Simulation summary

When Ge1 Pt4 Si2 Sn1 Zr4 (No. 6) is calculated with PBE0, the calculated bandgap energy is 2.20 eV.

We ran r²SCAN on a neutral Hf vacancy defect in Hf4 Mg1 N5 (No. 87) (30-atom supercell) and found that its density of states within about 0.4 eV of the Fermi energy is 0.163 states/eV per atom.

When a neutral Sb vacancy (site 1 of 2) in VSb2Se4 (C2/m) (28-atom cell) is calculated with r²SCAN, the calculated width of the largest electronic gap close to EF is 0.281 eV and the calculated HOMO-LUMO gap is 0.000 eV.

We ran DFT-LDA on a (110)-oriented surface of H6 Ir1 Na1 Pb1 (No. 216) (10.4 Å slab) and found that its IP is 5.01 eV.